DFT results

CaZrAs2 (space group I41/amd) by r2SCAN => modulus of rigidity (G) 53 GPa, Young's modulus 130 GPa
Fe5Pd7 (space group C2/m) by r2SCAN => modulus of rigidity (G) 55 GPa, Young's modulus 150 GPa